Within r2SCAN, La2YSn (P4/mmm) is found to have a states at the Fermi level per eV per atom of its element (La 5d) of 1.08, a states at the Fermi level per eV per atom of its element (La 4f) of 0.14, a states at the Fermi level per eV per atom of its element (Y 4d) of 1.03, a states at the Fermi level per eV per atom of its element (Sn 5s) of 0.015 and a states at the Fermi level per eV per atom of its element (Sn 5p) of 0.32.